Within PBE+D3(BJ), As substituting for S (next to 3 Ti) in TiSnS4 (P-3m1) (25% As) is found to have a lattice constant a of 3.546 Å, a lattice constant c of 11.03 Å, a mean distance from the doped site to its 3 nearest neighbours of 2.642 Å and a change in volume per atom of -1.793 %. Vanadium replacing Ta in a sheet of TaWSe₄ (tantalum tungsten selenide) (1 in 6) was studied in DFT-r2SCAN, where its density of states within about 0.4 eV of the Fermi level equals 0.340 states/eV per atom, its net spin moment of the cell equals 0.028 μB and its largest spin moment on one atom equals 1.109 μB. Within SevenNet-0 (machine-learned potential), monoclinic PdPt₃Ge₄ (palladium platinum germanide) (Pm, #6) is found to have a bulk modulus of 125 GPa. Within PBE+D3(BJ), InGaAlSb3 (Imm2) (remark: doubtful: it includes the strain energy of another functional's geometry) is found to have an energy of formation of -0.07 eV/atom. ScInGa2O6 (P-3m1) was studied in SevenNet-0 (machine-learned potential) (remark: without LO-TO splitting), where its top optical phonon equals 642 cm-1. Within PBE+D3(BJ), cubic Au-Ga compound AuGa₂(111) surface (Fm3̄m, #225) (3.6 Å film) is found to have a work function of 4.20 eV. orthorhombic Al₃Co₆TaNiTi (Pmm2, #25) was studied in DFT-PBEsol, where its energy of formation equals -0.33 eV/atom. V_Nb⁰ in body-centered cubic Nb (32-atom cell, from the pure elements) was studied in rSCAN (remark: doubtful: it includes the strain energy of another functional's geometry), where its defect formation energy equals 2.59 eV. As measured, Nb (bcc, Im-3m) has a vacancy formation energy of 2.75 eV. Within DFT-r2SCAN, V_Ta⁰ in monoclinic TiNb₂TaC₄ (titanium niobium tantalum carbide) (P2/m, #10) (32-atom cell) is found to have a mean outward shift of the defect site's first shell of neighbours of 0.059 Å and a largest shift of a host atom of 0.095 Å. orthorhombic Ta-W-Mo compound Ta₃WMo₂(010) surface (Amm2, #38) (9.6 Å film) was studied in DFT-PBEsol, where its work function equals 4.03 eV. Ti_Zr⁰ in rhombohedral ordered Zr₀.₅Ti₀.₅C (R3̄m, #166) (28-atom cell) was studied in LAK, where its density of states within about 0.4 eV of the Fermi level equals 0.138 states/eV per atom. A neutral C interstitial in Hf3ZrN4 (Pmmm) (32-atom cell, from the pure elements) was studied in rev-vdW-DF2 (remark: doubtful: it includes the strain energy of another functional's geometry), where its defect formation energy equals 4.25 eV. A freestanding sheet of PdTa₂S₆ (palladium tantalum sulfide) was studied in DFT (LDA), where its calculated band gap equals 0.00 eV. The (110) surface of zinc-blende SiGe (F-43m) (9.8 Å film, hydrogen-capped) was studied in DFT (LDA) (remark: doubtful: it includes the strain energy of another functional's geometry), where its surface energy relative to the bulk and H2 molecules equals 0.094 J/m². Within HSE06@PBE, orthorhombic AlGa₂PAs₂(010) surface (Imm2, #44) (12.0 Å film) is found to have an electron affinity of 3.88 eV. Within DFT-PBE, Sb_Sn in tetragonal ordered Si₀.₅Ge₀.₂₅Sn₀.₂₅ (P4̄m2, #115) (under +0.75% of biaxial strain in the (001) plane, 1 in 8) (remark: doubtful) is found to have a substitution energy of 0.55 eV. tetragonal WReO₆ (tungsten rhenium oxide) (P4/mmm, #123) was studied in PW91, where its density of states within about 0.4 eV of the Fermi level equals 0.170 states/eV per atom. Fe2P-type Pt₂Ge(101̄0) surface (11.8 Å film) was studied in DFT-r2SCAN, where its work function equals 5.11 eV. rhombohedral LaNaOSe(112̄0) surface (R3m, #160) (6.0 Å film) was studied in DFT-r2SCAN (remark: doubtful: it includes the strain energy of another functional's geometry), where its surface energy equals 0.66 J/m2. ilmenite-type SnMgO₃(112̄0) surface (5.3 Å film) was studied in rigid-ion Morse (force field), where its surface energy equals 1.83 J/m2. Within PBE+D3(BJ), a freestanding sheet of monoclinic PtSnS₃Se (Pm, #6) (1 layer) is found to have a mean distance to the nearest neighbour of 2.445 Å, a height between the outermost atoms of 2.838 Å, a lattice constant a of 3.646 Å and a lattice constant b of 6.299 Å. Within DFT-PBEsol, hcp Ni(112̄0) surface (P6₃/mmc, #194) (7.5 Å film) (remark: doubtful: it includes the strain energy of another functional's geometry) is found to have a surface energy of 2.63 J/m2. Experiment gives Ni (Fm-3m) a mean surface energy of 1.9 J/m². As substituting for O (next to 2 Hf) in Ba2HfZrO6 (P4/mmm) (1 in 18) was studied in DFT-PBEsol (remark: doubtful), where its net spin moment of the cell equals 0.500 μB and its largest spin moment on one atom equals 0.162 μB. Within DFT-PBE, tetragonal ordered Sn₀.₇₅Si₀.₂₅ (P4̄m2, #115) is found to have a density of states within about 0.4 eV of the Fermi level of 0.073 states/eV per atom.